First-principles data

H_O in low-density a-InGaZnO4 (5.53 g/cm³), mean over sites by HISS + transition-state theory with r2SCAN prefactors (remark: a learned potential made the glass; not checked against measurements) -> log₁₀ Γ (Γ in s⁻¹), minimum-barrier H hop between metal sites, charge +1, T = 100 °C -6.9, log₁₀ Γ (Γ in s⁻¹), minimum-barrier H hop between metal sites, charge +1, T = 250 °C -1.0, log₁₀ Γ (Γ in s⁻¹), minimum-barrier H hop between metal sites, charge +1, T = 400 °C 2.2